Q: What does rVV10 give for rhombohedral Hf2Si3C3Sn2 (#160)?
A: The computed band gap is 0.0 eV.

Q: What does DFT-PBE give for a two-dimensional crystal of GeBiSbS4 (biaxially strained in plane by +2%)?
A: The computed band gap is 0.6 eV.